DFT results

formula	theory	length of the longest Mo-N bond within the adsorbed species [Å]	length of the longest C-N bond within the adsorbed species [Å]
Mo(CH3C(CH2)(CH3)N)((CH3)3CN) adsorbed on Si-terminated hexagonal MoSi2(10-11)	rev-vdW-DF2	2.13	1.53
Mo(CH3NCH2)(N(CH3)2) adsorbed on Mo(111)	rev-vdW-DF2	2.17	1.48